Computed values

Task: estimate the HSE06 on r2SCAN+rVV10 geometries result for AlN (wurtzite), Ca content 8.33% and Ta content 4.17% of cation sites (stress-free, one quasi-random Al42Ca4Ta2N48 cell) (remark: this method missed its lab check).
Answer: calculated bandgap (counting any defect levels) 3.78 eV